First-principles data

HfRhPtIn (I-4m2) by r²SCAN -> PDOS(EF) of hafnium 5d orbitals per eV per atom of Hf 0.19, PDOS(EF) of rhodium 4d orbitals per eV per atom of Rh 0.21, PDOS(EF) of platinum 5d orbitals per eV per atom of Pt 0.11, PDOS(EF) of indium 5s orbitals per eV per atom of In 0.004, PDOS(EF) of indium 5p orbitals per eV per atom of In 0.14
MnTi(BO3)2 (R-3) by r2SCAN+SOC -> MAE/V 0.024 MJ/m³, magneto-crystalline anisotropy energy E_MCA 0.014 meV per magnetic atom
AlAsS3 (C2/m, No. 12) by r2SCAN+rVV10 (remark: elastically unstable) -> elastic modulus c44 -16.1 GPa, elastic modulus c55 19.3 GPa, elastic modulus c66 10.9 GPa, elastic modulus c15 -2.2 GPa, elastic modulus c25 0.0 GPa, elastic modulus c35 -5.3 GPa
NaBeInCl4 (sodium beryllium indium chloride) (P21/m, No. 11) by HSE -> calculated smallest direct gap 4.86 eV, calculated Eg (with SOC) 4.47 eV
intermetallic Zn3GaAl3 (P63/m, No. 176) by r²SCAN -> enthalpy of formation 0.10 eV/atom
PdIn10S10 (palladium indium sulfide) (Pbam, No. 55) by r2SCAN+rVV10 -> enthalpy of formation -0.66 eV/atom
intermetallic MgRhCuIn (F-43m, No. 216) by r²SCAN -> colour parameter L* 74, CIE 1976 a* coordinate 6, CIELAB b* 13, CIE 1976 a,b chroma 14
iodine pentachloride (Pm, No. 6) by r2SCAN+rVV10 -> smallest chlorine–chlorine separation d_min 2.00 Å, nearest-neighbour I–Cl distance 2.45 Å